Simulation summary

| Compound | Symmetry | Method | Result | experimental value |
|---|---|---|---|---|
| Sc$_2$Zr$_2$C$_3$ | Cmmm, no. 65 | r²SCAN+rVV10 | density ρ 4.95 g/cm^3; E$_{coh}$ 7.04 eV/atom; N(E$_F$) 0.356 per eV per atom | - |
| cadmium germanium nitride (CdGeN$_2$) | I$\bar{4}$2d, no. 122 | r2SCAN | density ρ 6.78 g/cm^3; energy relative to competing phases 10 meV/atom; E$_{coh}$ 3.73 eV/atom | - |
| Y$_2$IrIn$_8$ | P4/mmm, no. 123 | r2SCAN | density ρ 8.27 g/cm^3; energy relative to competing phases -3 meV/atom; E$_{coh}$ 3.64 eV/atom; N(E$_F$) 0.36 per eV per atom | - |
| MnH3AsO6 | P63 | r2SCAN | density ρ 3.89 g/cm^3; energy relative to competing phases 25 meV/atom; E$_{coh}$ 4.09 eV/atom | - |
| Sr$_2$Pd$_3$Pt | R$\bar{3}$m, no. 166 | r2SCAN | density ρ 9.49 g/cm^3; energy relative to competing phases -2 meV/atom; E$_{coh}$ 4.33 eV/atom; N(E$_F$) 0.48 per eV per atom | - |
| La$_3$HoO$_4$Te$_2$ | P4mm, no. 99 | r2SCAN | density ρ 6.96 g/cm^3; energy relative to competing phases 20 meV/atom | - |
| Ca$_3$AlN | P6$_3$/mmc, no. 194 | PBE | density ρ 2.12 g/cm^3; energy relative to competing phases 101 meV/atom; E$_{coh}$ 3.35 eV/atom; N(E$_F$) 0.53 per eV per atom | - |
| K$_2$Cu$_3$S$_3$ | P6$_3$/mcm, no. 193 | r²SCAN+rVV10 | density ρ 3.26 g/cm^3; energy relative to competing phases 72 meV/atom; E$_{coh}$ 3.64 eV/atom; N(E$_F$) 0.22 per eV per atom | - |
| KGa2Ge2 | I4/mmm | r²SCAN+rVV10 | density ρ 4.94 g/cm^3; E$_{coh}$ 3.17 eV/atom; N(E$_F$) 0.19 per eV per atom | - |
| Mg3Al2Si6O18 | Cccm | r2SCAN | density ρ 2.54 g/cm^3; energy relative to competing phases 19 meV/atom; E$_{coh}$ 6.23 eV/atom | - |
| CsHBr$_2$ | R$\bar{3}$m, no. 166 | r2SCAN | density ρ 3.50 g/cm^3; energy relative to competing phases 55 meV/atom; E$_{coh}$ 2.56 eV/atom | - |
| Ca$_3$Au$_5$P$_4$ | R$\bar{3}$m, no. 166 | r²SCAN+rVV10 | density ρ 8.13 g/cm^3; energy relative to competing phases 22 meV/atom; E$_{coh}$ 4.07 eV/atom; N(E$_F$) 0.14 per eV per atom | - |
| ThSi2-type BaGe2 | I41/amd | r²SCAN+rVV10 | density ρ 5.65 g/cm^3; energy relative to competing phases 35 meV/atom; E$_{coh}$ 4.06 eV/atom; N(E$_F$) 0.36 per eV per atom | density = 5.6 g/cm³ (alpha-ThSi2 type, high-pressure phase, measured density) |
| La2RuAlSi | Imm2 | r2SCAN | density ρ 6.45 g/cm^3; energy relative to competing phases 157 meV/atom; E$_{coh}$ 5.02 eV/atom; N(E$_F$) 0.85 per eV per atom | - |
| Nb$_4$Hg | I4/mmm, no. 139 | r²SCAN+rVV10 | density ρ 10.40 g/cm^3; energy relative to competing phases 72 meV/atom; E$_{coh}$ 5.49 eV/atom; N(E$_F$) 1.10 per eV per atom | - |
| CsLa$_2$CuSe$_4$ | Cmcm, no. 63 | r2SCAN | density ρ 5.40 g/cm^3; energy relative to competing phases -20 meV/atom; E$_{coh}$ 4.66 eV/atom | - |